First-principles data

1. zinc-blende Si0.5Ge0.5 [F-43m, #216]: GFN1-xTB (tight binding) average volume per atom 23.1 Å³ per atom
2. RuFeS4 [P2/m], +0.5% biaxial strain in the (010) plane: GGA-PBEsol average volume per atom 14.1 Å³ per atom